Calculations on Pt2Si3 [P63/mmc] with PBEsol, harmonic yield a lowest Γ-point optical phonon frequency (PBEsol, negative if imaginary) of -21 1/cm, a PBEsol wavenumber of the highest mode at q = 0 with no LO-TO correction of 347 1/cm, a lowest cell-doubling zone-boundary phonon frequency from PBEsol (imaginary frequencies given as negative) of -23 1/cm, a largest imaginary phonon frequency from PBEsol (shown as negative, 0 if none) of -23 1/cm and a PBEsol highest phonon frequency ω_max of 406 1/cm.

With PBEsol, harmonic, we obtain for Ba8Zr7TiO24 [Pm-3m] a lowest Γ-point optical phonon frequency (PBEsol, negative if imaginary) of -71 1/cm, a PBEsol wavenumber of the highest mode at q = 0 with no LO-TO correction of 812 1/cm, a lowest cell-doubling zone-boundary phonon frequency from PBEsol (imaginary frequencies given as negative) of -63 1/cm, a largest imaginary phonon frequency from PBEsol (shown as negative, 0 if none) of -71 1/cm and a PBEsol highest phonon frequency ω_max of 812 1/cm.

With PBEsol, harmonic, we obtain for Heusler PrAu2In a lowest Γ-point optical phonon frequency (PBEsol, negative if imaginary) of 67 1/cm, a PBEsol wavenumber of the highest mode at q = 0 with no LO-TO correction of 128 1/cm, a lowest cell-doubling zone-boundary phonon frequency from PBEsol (imaginary frequencies given as negative) of -8 1/cm, a largest imaginary phonon frequency from PBEsol (shown as negative, 0 if none) of -8 1/cm and a PBEsol highest phonon frequency ω_max of 144 1/cm.

With PBEsol, harmonic, we obtain for Ra2LaAsO6 [Fm-3m] a lowest Γ-point optical phonon frequency (PBEsol, negative if imaginary) of 87 1/cm, a PBEsol wavenumber of the highest mode at q = 0 with no LO-TO correction of 691 1/cm, a lowest cell-doubling zone-boundary phonon frequency from PBEsol (imaginary frequencies given as negative) of 66 1/cm, a largest imaginary phonon frequency from PBEsol (shown as negative, 0 if none) of 0 1/cm, a PBEsol highest phonon frequency ω_max of 691 1/cm and an average phonon wavenumber in GGA-PBEsol of 285 1/cm.